Simulation summary

| formula | space group | method | mean Bader charge (Sr) [e] | mean Bader charge (Rh) [e] | mean Bader charge (Zn) [e] | mean Bader charge (Ga) [e] |
|---|---|---|---|---|---|---|
| Ga3Zn4RhSr2 | P-4m2 | r2SCAN | 1.37 | -0.81 | -0.18 | -0.41 |